Calculated properties

Li2TeBr6 (space group R-3) / r2SCAN+D3(BJ) (remark: doubtful) / effective mass of electrons: 1.35 m_0
SnTe2 (space group R-3m) / SG4 / near-Fermi-level density of states (DOS, window half-width ≈ 0.2 eV): 0.659 states/eV per atom / ⟨vF⟩: 5.015 10⁵ m/s
In3AlN3As (space group Cm) / r2SCAN meta-GGA / ΔEf: -0.3 eV/atom
ZrCu2Ge (space group P63/mmc) / MACE-MPA-0 (machine-learned potential) (remark: without LO-TO splitting) / top zone-centre optical mode: 213 cm-1
NbZrW (space group Imma) / HSE06 hybrid DFT / atomic volume: 19 Å³/atom
NaLiZrSe3 (space group C2/m) / PET-OMAD-S (machine-learned potential) / bulk elastic modulus: 39 GPa
Sr2ZnO2Cl2 (space group I4/mmm) / BLYP / Debye characteristic temperature from elastic data: 311.7 K
Sn2CN4 (space group Aea2), +2.4% strain along [001], no Poisson relaxation / r2SCAN meta-GGA / ⟨dNN⟩: 1.676 Å / minimum first-shell coordination distance d_min of N: 1.214 Å / longest N–neighbour distance in the first coordination sphere: 2.046 Å